crystal  symmetry  system  functional  remark  quadrupole coupling eQVzz/h of ⁶⁹Ga [MHz]  net spin on the atom (in its Voronoi cell) [electrons]
InGaZnO4  P2/m  Ir on Ga's site, Ga and Zn ordered in rows, charge +3, spin 1/2, about Cs symmetry, nucleus: Ga with 4 O at 1.85 to 1.94 Å, 3.24 Å from the atom with the most spin  DD-PBE0 on HSE06 geometries  -  16.8  0.000
beta-Ga2O3  C2/m  Cr on Ga's site, charge +1, spin 1, on the Ga site with 6 O at a mean 2.00 Å, about Cs symmetry, nucleus: Ga with 6 O at 1.93 to 2.12 Å, 3.14 Å from the atom with the most spin, mean of 2 alike  r2SCAN on HSE06 geometries  -  9.93  0.003
Ga1 N1  -  N vacancy defect neighboring Mg substituting for Ga, charge +1, spin 1/2, about Cs symmetry, nucleus: Ga with 4 N at 1.93 to 1.98 Å, 3.06 Å from the atom with the most spin, mean of 2 alike, the lower in isotropic coupling's size of 2 such  PBEsol on HSE06 geometries  this charge is never the stable one  10.8  0.005